Computed values

## IrMo (R-3m, #166), (0001) biaxial strain, ε = +3%
GGA-PBE results
calculated band gap Eg: 0.00 eV
experiment: unstrained IrMo (Pmma): band gap 0 eV (a metal, no gap)

## Ag₅PS₄I₂ (Amm2, #38)
PET-OMat-S (machine-learned potential) results
ΔEf: -0.21 eV/atom

## Sb₂S₃, 2D form, uniaxially strained in-plane by -2%, normal to a shortest lattice vector
r²SCAN results
electron affinity (EA): 4.10 eV

## Nb₅Se₄ (I4/m, #87)
LDA results
remark: doubtful: it includes the strain energy of another functional's geometry
ΔEf: -0.75 eV/atom

## HfO₂ (I4₁/amd, #141)
r²SCAN results
ΔE relative to the rutile structure: 366.5 meV/atom

## Ca2AuAs (Fm-3m), +1.5% biaxial strain in the (110) plane
GGA-PBEsol results
average volume per atom: 23.3 Å³ per atom

## Ni2Ga (P63/mmc)
GGA-PBEsol results
ΔEf: -0.36 eV/atom

## Sr₃TeO₆ (R-3, #148)
GGA-PBEsol results
hole effective mass (harmonic mean over directions): 1.987 m_0
arithmetic mean of the Voigt and Reuss shear moduli: 41.91 GPa
isotropic Young's modulus in the Voigt–Reuss–Hill (VRH) scheme: 110.5 GPa
Poisson's ratio νH in the Hill approximation: 0.319
longitudinal acoustic velocity (polycrystalline average): 5.385 km/s

## HfPtSe4 (C2/m), +3.6% biaxial strain in the (100) plane, other dimensions held
PBE+D3(BJ) results
mean nearest-neighbour distance: 2.593 Å
shortest Se nearest-neighbour distance: 2.572 Å
maximum first-shell bond length around selenium: 2.698 Å

## Cu₂Pt₂Co (R3m, #160), +3% [11-20] uniaxial strain, lateral dimensions fixed
PET-OMat-S (machine-learned potential) results
strain-induced change in total energy: 11.02 meV/atom
longitudinal stress in uniaxial tension (+) or compression (−): 8.317 GPa

## PtHfSi (Pnma, #62), (001) biaxial strain, ε = +1.5%
PET-OMat-S+D3(BJ) (machine-learned potential) results
lowest zone-center optical phonon frequency (negative if imaginary): 79.02 cm⁻¹

## ReSnS₃Te (P3m1, #156)
PBE+D3(BJ) results
density of states N(E) averaged over approximately EF ± 0.2 eV: 0.502 states/eV per atom

## Pd₂IrCo₂Si₅ (P4mm, #99), at 6 gigapascals
GGA-PBEsol results
average volume per atom: 12.0 Å³ per atom

## Cu₆AgCo (P4/mmm, #123), (001) biaxial strain, ε = -2%
GGA-PBE results
average volume per atom: 12.4 Å³ per atom

## TiNb3CN3 (P4/mmm), -1% biaxial strain in the (001) plane
PET-OMat-S (machine-learned potential) results
average volume per atom: 10.7 Å³ per atom

## Ga₂In₃BN₆ (P3m1, #156)
GGA-PBE results
ρ: 6.175 g/cm^3
mean nearest-neighbour distance: 1.929 Å
length of lattice vector a: 3.321 Å
unit-cell edge length c: 16.30 Å
⟨dNN⟩ (B site, 4-fold coordination): 1.860 Å

## Sn4SeSTe2 (P4/mmm)
r²SCAN results
ρ: 5.954 g/cm^3
mean nearest-neighbour distance: 3.082 Å
length of lattice vector a: 6.165 Å
unit-cell edge length c: 6.172 Å
⟨dNN⟩ (Sn site, 6-fold coordination): 3.084 Å

## TaAlCa₂O₆ (I4/m, #87)
GGA-PBEsol results
average volume per atom: 11.1 Å³ per atom

## ordered Sn₀.₅Ge₀.₅O (P4/nmm, #129), +3% [110] uniaxial strain, lateral dimensions fixed
rev-vdW-DF2 results
mean nearest-neighbour distance: 2.181 Å
shortest Sn nearest-neighbour distance: 2.234 Å
maximum first-shell bond length around tin: 2.234 Å

## V₃HfN₄ (Cmmm, #65)
MACE-MPA-0 (machine-learned potential) results
average volume per atom: 9.4 Å³ per atom

## ordered Mg₀.₅Cd₀.₅S (R3m, #160)
r²SCAN results
remark: without LO-TO splitting
highest optical phonon frequency at Γ: 340 cm⁻¹

## SnO (Fm-3m)
r²SCAN results
remark: doubtful: it includes the strain energy of another functional's geometry
relative energy vs. the Pmn21 polymorph: 533.2 meV/atom

## ordered Sc₀.₅In₀.₅N (P4/mmm, #123), -1.5% [100] uniaxial strain, lateral dimensions fixed
GGA-PBEsol results
remark: without LO-TO splitting
highest optical phonon frequency at Γ: 510 cm⁻¹

## Cd2SSe (P3m1)
PBE+D4 results
average volume per atom: 27.1 Å³ per atom

## GeCSe₄ (C2/m, #12), in the SnCSe₄ lattice
WC results
density of states N(E) averaged over approximately EF ± 0.4 eV: 0.391 states/eV per atom

## KLaTe2 (R-3m)
LDA results
ΔEf: -1.50 eV/atom

## ZnMgPF (P-6m2, #187)
GGA-PBEsol results
ΔEf: -1.32 eV/atom

## orthorhombic TiBaO₃, -1.5% [010] uniaxial strain
GGA-PBEsol results
strain-induced change in total energy: 2.227 meV/atom
longitudinal stress in uniaxial tension (+) or compression (−): -3.547 GPa

## wurtzite MnO, moments aligned ferromagnetically
AM05 results
remark: doubtful: it includes the strain energy of another functional's geometry
ΔEf: -1.03 eV/atom
experiment: MnO (manganosite, Fm-3m): formation enthalpy -92 kcal/mol (298 K)

## Mo3ReS8 (Imm2), +0.5% biaxial strain in the (010) plane
PBE+D3(BJ) results
length of lattice vector a: 3.149 Å
unit-cell parameter b: 24.04 Å
unit-cell edge length c: 5.481 Å
ρ: 5.846 g/cm^3
mean nearest-neighbour distance: 2.394 Å
shortest Mo nearest-neighbour distance: 2.399 Å

## ordered Mg₀.₄Zn₀.₆O (Imm2, #44), (010) biaxial strain, ε = +1%
GGA-PBEsol results
maximum first-shell bond length around zinc: 1.993 Å
strain perpendicular to the (010) plane: -0.891 %

## PbSrAsI (Pmm2, #25)
PET-MAD-S 1.6+D3(BJ) (machine-learned potential) results
average volume per atom: 46.1 Å³ per atom